HSE06 ΔSCF on r2SCAN geometries gives Hf on Y's site next to interstitial O in cubic Y2O3 (Ia-3) (charge +1, on the Y site with 6 O at 2.25 to 2.33 Å, atom: Y with 7 O at 2.24 to 2.51 Å, 2.5 Å from the defect) (remark: such values missed their lab check, which had only other elements) an Y 3d XPS chemical shift vs. the equivalent site in the defect-free crystal of 0.63 eV and an Y 3d BE shift referenced to the mean over Y sites in the pristine host of 0.60 eV.